RhV3Ta2 (P63/mmc), Hf(Ta) center, 1 in 12 by BEEF-vdW (remark: doubtful: it includes the strain energy of another functional's geometry) -> substitution energy -0.16 eV
Al7AgCa2 (P4mm), Li(Ag) center, 1 in 4 by r2SCAN meta-GGA -> substitution energy 0.62 eV
Bi2Ge3O9 (P63/m), Si(Ge) center, 1 in 6 by r2SCAN+D3(BJ) (remark: doubtful: it includes the strain energy of another functional's geometry) -> substitution energy -3.85 eV
Au4Y2MgCa (R-3m), Ti(Ca) center, 1 in 4 by vdW-DF2 (remark: doubtful: it includes the strain energy of another functional's geometry) -> substitution energy 1.64 eV
A15 Mo3Ge (Pm-3n), Re substituting for Ge, 1 in 8 by DFT (PBEsol) -> substitution energy 1.47 eV
Ag2SrBaP2 (P-3m1), Ge(P) center, 1 in 8 by r2SCAN+rVV10 -> substitution energy 1.38 eV
Ca5SbP2 (Fmmm), S(P) center, 1 in 8 by PET-MAD-S 1.6 (machine-learned potential) -> substitution energy -1.27 eV
In3Rh2Ti3 (P-62m), Ta(Ti) center, 1 in 9 by r2SCAN meta-GGA -> substitution energy 1.01 eV
Ga6In2Se7S, Br(Se) center (site 1 of 7) in a sheet, 1 in 14 by MACE-MPA-0 (machine-learned potential) -> substitution energy 0.19 eV
chalcopyrite SnCdAs2, Sb(Sn) center, 1 in 8 by MACE-MPA-0 (machine-learned potential) -> substitution energy 0.58 eV
PbK2O3 (Cmc21), N(O) center (next to 2 Pb), 1 in 18 by r2SCAN meta-GGA -> substitution energy 4.65 eV
chalcopyrite-type SnZnP2, Y(Sn) center, 1 in 8 by r2SCAN meta-GGA (remark: doubtful: it includes the strain energy of another functional's geometry) -> substitution energy -0.76 eV
Sr3GeO (Imma), As(Ge) center, 1 in 8 by HSE06 hybrid DFT (remark: doubtful: it includes the strain energy of another functional's geometry) -> substitution energy -0.63 eV
IrLaSr (P3m1), Gd(La) center, 1 in 9 by mBEEF (remark: doubtful: it includes the strain energy of another functional's geometry) -> substitution energy 0.41 eV
MnN (I4/mmm), S substituting for N, 1 in 16 by optB88-vdW (remark: doubtful: it includes the strain energy of another functional's geometry) -> substitution energy 1.53 eV
NbZr6C7 (R-3m), Hf(Zr) center (site 1 of 3), 1 in 18 by MACE-MPA-0 (machine-learned potential) -> substitution energy -0.28 eV
CuSbSe (P213), As(Sb) center, 1 in 8 by r2SCAN meta-GGA -> substitution energy 0.10 eV
GaInAsSb (P3m1), Hg(Ga) center, 1 in 9 by SevenNet-l3i5 (machine-learned potential) -> substitution energy 0.55 eV
Co3RuSr2Ge4 (C222), Ir(Co) center (site 2 of 3), 1 in 9 by r2SCAN+rVV10 (remark: doubtful: it includes the strain energy of another functional's geometry) -> substitution energy -0.93 eV
ZrBaAs2O8 (C2/m), Sn(As) center, 1 in 8 by MACE-MPA-0+D3(BJ) (machine-learned potential) -> substitution energy 1.26 eV
polar orthorhombic ZrO2, Re(Zr) center, 1 in 8 by r2SCAN+rVV10 (remark: doubtful: it includes the strain energy of another functional's geometry) -> substitution energy 7.87 eV
1T-TiS2, Se(Ti) center, 1 in 9 by optB88-vdW (remark: doubtful: it includes the strain energy of another functional's geometry) -> substitution energy 5.19 eV
CuAg (P4mm), Au(Ag) center (site 2 of 5), 1 in 20 by DFT (PBEsol) -> substitution energy -0.28 eV
Ga2Cu9Sc (C2/m), Hg(Ga) center, 1 in 6 by BLYP (remark: doubtful: it includes the strain energy of another functional's geometry) -> substitution energy -0.20 eV
4Hc-TaSe2 (P63mc), Hf substituting for Ta (site 1 of 2), 1 in 16 by HSE06+D3(BJ) (remark: doubtful: it includes the strain energy of another functional's geometry) -> substitution energy -1.20 eV
delafossite GaAgO2 (R-3m), H(O) center, 1 in 14 by SevenNet-0 (machine-learned potential) -> substitution energy 2.81 eV
Al2ScB3N6 (Cm), Sn(Al) center (site 2 of 2), 1 in 6 by PET-OMat-S+D3(BJ) (machine-learned potential) -> substitution energy 4.87 eV
A15 PtNb3 (Pm-3n), vanadium incorporated on the Pt sublattice, 1 in 8 by DFT (PBEsol) -> substitution energy 1.19 eV
ZnNi4U (F-43m), Cu(Zn) center, 1 in 4 by HSE06 hybrid DFT -> substitution energy 0.27 eV
GaAu4La2Si3 (P-4m2), Pb(Si) center (4-fold site), 1 in 12 by r2SCAN+rVV10 -> substitution energy 0.56 eV
Cd2SeTe (P3m1), Zn substituting for Cd (next to 1 Se and 3 Te), 1 in 16 by vdW-DF3-opt1 (remark: doubtful: it includes the strain energy of another functional's geometry) -> substitution energy -0.15 eV
Ge3Bi2Te6 (Cm), I(Te) center (site 4 of 6), 1 in 18 by HSE06 hybrid DFT (remark: doubtful: it includes the strain energy of another functional's geometry) -> substitution energy 0.50 eV